First-principles data

GaTlSSe, neutral S-on-Se antisite defect in a sheet, supercell of 36 atoms
functional: GGA-PBE
remark: doubtful
ionization potential: 5.32 eV

rutile-type SiO2, (110) slab, film 12.0 angstroms in thickness
functional: GGA-PBE
ionization potential: 7.97 eV
expt.: SiO2 (amorphous): ionisation energy 9.4 eV

Al2ScGa3N6 (No. 157), (10-10) slab, film 4.9 angstroms in thickness
functional: GGA-PBE
ionization potential: 5.70 eV

rock-salt RbBr (Fm-3m), (110) surface, 12.4 Å film
functional: DFT-LDA
ionization potential: 5.61 eV

SnTiS4, (110)-oriented film, film thickness ~8 Å, plane indexed on the ordered lattice, Te replacing the outermost S atoms
functional: DFT-LDA
ionization potential: 5.74 eV

GeSiO4 (Pmn21), (100) surface, 5.6 Å film
functional: GGA-PBE
ionization potential: 7.94 eV

FeSbO4 (I41md), (110) surface, 9.4 Å film
functional: GGA-PBE
ionization potential: 6.13 eV

CuAgS (No. 63), (010) slab, film 13.5 angstroms in thickness
functional: revPBE+D3(BJ)
ionization potential: 4.67 eV

BiSeI (No. 62), (010) slab, film 8.5 angstroms in thickness
functional: GGA-PBEsol
ionization potential: 5.87 eV
expt.: BiSeI (Pnma): ionisation energy 6.3 eV (approximate, BiOI contamination on sample surface)

WSeTe, 2D sheet
functional: WC
ionization potential: 5.06 eV

SnHfO4 (No. 11), (001) slab, film 13.6 angstroms in thickness
functional: HSE06@PBE
ionization potential: 7.88 eV

Bi2Sb2SeTe5 (No. 8), 2D sheet, thickness of 2 layers
functional: PBE+D3(BJ)
remark: doubtful
ionization potential: 4.81 eV

zinc-blende CdSe, (110) slab, film 6.6 angstroms in thickness
functional: GGA-PBE
ionization potential: 5.64 eV
expt.: CdSe (phase not stated): ionisation energy 6.62 eV (single crystal, (110) face, 1x1 surface)

zinc-blende CuCl, (110) slab, film 16.8 angstroms in thickness
functional: GGA-PBE
remark: doubtful: the cells may differ in a second way, such as a distortion that only some of them made, so their differences needn't come from the stated change
ionization potential: 4.80 eV

TiZrO4 (No. 51), (100) slab, film 9.7 angstroms in thickness
functional: r²SCAN
ionization potential: 6.69 eV

GaS (P63mc), sheet, 1 layer
functional: PBEsol+D3
ionization potential: 6.15 eV
expt.: GaS (P63/mmc): ionisation energy 6.5 eV